Calculated properties

According to optB88-vdW, In₂AlSc₂Y₃N₈ in P2/m (remark: doubtful: it includes the strain energy of another functional's geometry) has an energy relative to the composition-weighted average of Y₃Sc₃In₂N₈ and Y₃Al₃In₂N₈ in their P2/m forms of 9.881 meV per atom.

According to MACE-MPA-0 (machine-learned potential), In₂Al₂ScY₃N₈ in P2/m (remark: doubtful: the cell and its end members may not have kept one structure) has an energy relative to the composition-weighted average of Y₃Sc₃In₂N₈ and Y₃Al₃In₂N₈ in their P2/m forms of 26.98 meV per atom.